one Pb atom on free-standing graphene with a trivacancy
functional: rev-vdW-DF2 on r²SCAN+rVV10 geometries
remark: not checked against measurements; leaving the opening costs more
through-sheet diffusion barrier from where the atom lands: 2.02 eV

gas-phase reaction Ru(hfac)2(CO)2 → Ru(hfac)(CO)2 + hfac, hfac: hexafluoroacetylacetonate
functional: PBE0-D3(BJ)
remark: not checked against measurements
enthalpy change for the reaction at 298 K: 322.2 kJ/mol
ΔS_reaction (T = 298 K, P = 1 bar): 240 J/(mol K)

MnP-type PtSi(010) / 4 atomic planes of hcp Ru(0001) / MnP-type PtSi(010) junction, written from the bottom layer up, lattice-matched with 3:16:3 surface cells, strains up to 3.1%, close-packed rows misoriented by 8° at the lower interface and 8° at the upper
functional: PBEsol+SOC + Landauer transport
remark: the same calculation in r2SCAN missed its lab check on sharp joins of pure metals; an idealized interface; a lower structure may exist
resistance-area product: 4.04 fΩ m²
mean electron reflectance: 61.6 %
Landauer conductance divided by cross-sectional area: 0.1525 ×10¹⁵ S/m²

InGaZnO4 (P2/m), N on O's site, Ga and Zn ordered in rows, charge 0, spin 1/2, on the O site with 2 Ga and 2 Zn at a mean 2.03 Å, about Cs symmetry, nucleus: Ga with 4 O at 1.87 to 2.20 Å and 1 N at 1.92 Å, 1.92 Å from the atom with the most spin, mean of 2 alike
functional: DD-PBE0 on HSE06 geometries
remark: the isotropic part lacks core polarization
isotropic hf interaction constant a of ⁶⁹Ga: -123 MHz
anisotropic part (A∥ − a_iso)/2 of the ⁶⁹Ga hyperfine interaction: 1.56 MHz

amorphous In-Ga-Zn oxide (In:Ga:Zn = 1:1:2), Ga atom (bonded to 4 O; 3.88 Å from the defect) at an O vacancy (charge +2; the missing O was bonded to 1 In, 1 Ga and 2 Zn; nearest metals Zn at 1.7 Å, In at 2.3 Å, Ga at 2.5 Å, Zn at 3.1 Å and Zn at 3.3 Å)
functional: LAK on r²SCAN geometries
remark: such values missed their lab check; a learned potential made the glass; includes a lasting rearrangement of the glass
C_Q (e²qQ/h) of ⁷¹Ga: -11.7 MHz

the reaction MoCl4(g) + 4/3 (CH3)3CNH2(g) → Mo(s) + 4/3 CH3C(CH2)CH3(g) + 2/3 N2(g) + 4 HCl(g)
functional: ωB97M-V with measured sublimation enthalpies
remark: this method missed its lab check
reaction enthalpy ΔH at T = 298 K: 1.04 eV

transition structure for formation of CuH and SiH3SiH2Cl via gas-phase ligand exchange of CuCl with Si2H6, along the singlet reaction coordinate
functional: ωB97X-D3(BJ)
bond-forming Si···Cl distance: 2.77 Å
forming-bond Si-Cl Mayer BO: 0.30

Cs adatom on a free-standing graphene sheet with a C monovacancy edged by 3 N dopants, one on each rim site, at the first-order saddle point of the penetration path
functional: r²SCAN+rVV10
deformation energy of the sheet: 9.28 eV

the gas-phase dissociative ionization e⁻ + W(CO)5(NH3) → W(CO)5 + NH3⁺ + 2 e⁻
functional: PBE0-D3(BJ)//ωB97X-D3(BJ)
remark: not checked against measurements
thermodynamic threshold energy at 0 K: 11.45 eV

post-abstraction complex for Ti(CH3)Cl3 + H → Ti(CH3)Cl2 + HCl (gas phase), in the doublet electronic state
functional: PW6B95-D3(BJ)//ωB97X-D3(BJ)
remark: not checked against measurements
ΔH(298 K) relative to separated reactants: -62.7 kJ/mol

a-SiO2 (4.1 OH/nm²), butylsilane adsorbed, 1.45 nm² surface unit cell, gas-phase pressure of 10 Pa
functional: transition-state theory on ωB97M-V//r²SCAN+rVV10
remark: not checked against measurements; one patch of a glass that a learned potential made; the slab has a lower form
log10 θ_mol,eq (fractional, non-reactive) at 250 °C: -6.6

loss of Cl⁺ from gas-phase AlCl3(CO)⁺ leaving neutral AlCl2(CO)
functional: ωB97M-V//ωB97X-D3(BJ)
remark: not checked against measurements
dissociation energy at 0 K: 7.25 eV